Within DFT-r2SCAN, HfPdAu (C2/m) is found to have a worst-axis ρ_0λ of 18.5 ×10⁻¹⁶ Ω m².

Within DFT-r2SCAN, tetragonal As3GaIr4La2 (P-4m2, tetragonal) is found to have a mean imaginary dielectric constant ε₂ due to interband transitions at wavelengths of 800 to 2500 nm of 24.

tetragonal Au3Bi4PdSr2 (P-4m2, tetragonal) was studied in r²SCAN+rVV10, where its volume equals 27.1 Å^3/atom.

orthorhombic HfInNb2 (Imm2, orthorhombic) was studied in DFT-r2SCAN, where its average net Bader charge per Hf atom equals 0.90 e, its average net Bader charge per Nb atom equals -0.07 e and its average net Bader charge per In atom equals -0.76 e.

Within DFT-r2SCAN, orthorhombic Co3Pt13 (Amm2, orthorhombic) is found to have a worst-axis ρ_0λ of 13.1 ×10⁻¹⁶ Ω m² and a current spin polarization of 45 %.

triclinic C4H12BN (P-1, triclinic) was studied in r²SCAN+rVV10, where its B_0 equals 12 GPa.

Pd6AuSb (P4/mmm) was studied in DFT-r2SCAN, where its first-neighbor distance r(Pd–Pd) equals 2.79 Å, its closest Pd–Au contact distance equals 2.81 Å and its closest Pd–Sb contact distance equals 2.81 Å.

Within r²SCAN+U+rVV10, orthorhombic Br5ClCs2V (Fmm2, orthorhombic) is found to have a μ_V of 1.02 μB.

Within DFT-r2SCAN, tetragonal HfLaSn (P4/nmm, tetragonal) is found to have a N_5d(E_F) of La in states/(eV·La atom) of 0.48, a N_4f(E_F) of La in states/(eV·La atom) of 0.055, a N_5d(E_F) of Hf in states/(eV·Hf atom) of 0.83, a N_5s(E_F) of Sn in states/(eV·Sn atom) of 0.008 and a N_5p(E_F) of Sn in states/(eV·Sn atom) of 0.13.

tetragonal AgGeSeTe (P4mm, tetragonal) was studied in r²SCAN+rVV10, where its N_4d(E_F) of Ag in states/(eV·Ag atom) equals 0.19, its N_4s(E_F) of Ge in states/(eV·Ge atom) equals 0.099, its N_4p(E_F) of Ge in states/(eV·Ge atom) equals 0.22, its N_5s(E_F) of Te in states/(eV·Te atom) equals 0.020, its N_5p(E_F) of Te in states/(eV·Te atom) equals 0.32 and its N_4p(E_F) of Se in states/(eV·Se atom) equals 0.52.

Within DFT-r2SCAN, tetragonal Ru3ScTa2 (P4/mmm, tetragonal) is found to have a magnitude of the Ta quadrupole coupling constant of 157 MHz and a highest Ta NQR frequency of 33.7 MHz.

Within DFT-HSE06, BaCoNb2O8 (P-1) is found to have a calculated smallest valence-to-conduction band separation at the same k-point of 3.01 eV.

triclinic Fe2MgO6Sb (P1, triclinic) was studied in r²SCAN+U, where its E_hull equals 43 meV/atom, its mass per unit volume equals 5.43 g/cm^3 and its ΔH_f (incl. SOC) equals -1.928 eV/atom.

RhPt2Ga8 (C2/m) was studied in DFT-r2SCAN, where its bandwidth of hyperbolic dispersion equals 0.00 eV and its mean imaginary dielectric constant ε₂ due to interband transitions at wavelengths of 800 to 2500 nm equals 46.

Within r²SCAN shifted to the HSE06 gap, hexagonal LaMg2P3Zn (P63/mmc, hexagonal) is found to have a calculated absorption onset relative to the band gap of 0.93 eV, an E_onset (direct absorption, α = 10/μm) of 2.16 eV, a direct absorption coefficient at 589 nm of 5.9 per μm and an ideal solar cell efficiency η (thickness L = 0.5 μm, direct absorption) of 9.9 %.

Within DFT-r2SCAN, monoclinic AuCsI4O12 (C2, monoclinic) is found to have an electric field gradient V_zz at Cs of -3.98 ×10²¹ V/m², a cesium electric field gradient (EFG) asymmetry parameter of 0.66, a magnitude of the Cs quadrupole coupling constant of 0.330 MHz and a highest Cs NQR frequency of 0.067 MHz.

trigonal Bi2SbY3 (P-3m1, trigonal) was studied in r²SCAN+rVV10, where its average net Bader charge per Y atom equals 1.72 e, its average net Bader charge per Bi atom equals -1.69 e and its average net Bader charge per Sb atom equals -1.78 e.

orthorhombic CuPdRhTi (Pmmm, orthorhombic) was studied in DFT-r2SCAN, where its volume-normalised absorption cross-section of a small spherical particle in water over 400–700 nm equals 7.7 μm²/μm³ and its volume-normalised absorption cross-section of a small spherical particle in water over 700–1350 nm equals 1.8 μm²/μm³.

Within DFT-r2SCAN, K2Pb2Ge2O7 (P-3) is found to have an average electron effective mass of 0.59 mₑ.

Sn-119 Moessbauer spectrometry of monoclinic BaPd2Sn3 (C2/m, monoclinic) was studied in DFT-r2SCAN, where its site-averaged isomer shift δ_IS (CaSnO3 or SnO2 reference) equals 2.09 mm/s.

Within DFT-r2SCAN, GdTiO3Cl (C2/m) is found to have a ΔH_f of -3.37 eV/atom.

SmTbO2Se (P3m1) was studied in DFT-r2SCAN, where its closest Tb–O contact distance equals 2.28 Å, its closest Sm–O contact distance equals 2.33 Å and its closest Tb–Se contact distance equals 2.99 Å.

orthorhombic Fe5Ge3O12 (Fdd2, orthorhombic) was studied in r²SCAN+U, where its pressure coefficient of the band gap dE_g/dP equals -12.9 meV/GPa, its calculated derivative of the band gap with respect to ln V equals 2.07 eV, its calculated volume deformation potential of the minimum direct band gap equals 2.01 eV, its normalized volume derivative of the magnetic moment, (V/M)(dM/dV) equals 0.05 and its bulk modulus B equals 160 GPa.

Within DFT-r2SCAN, monoclinic Au7Ge2Sn2 (C2/m, monoclinic) is found to have an electric field gradient V_zz at Sn of -5.72 ×10²¹ V/m², a tin electric field gradient (EFG) asymmetry parameter of 0.74, an electric field gradient V_zz at Ge of 5.96 ×10²¹ V/m², a germanium electric field gradient (EFG) asymmetry parameter of 0.62, a magnitude of the Ge quadrupole coupling constant of 28.3 MHz and a highest Ge NQR frequency of 4.56 MHz.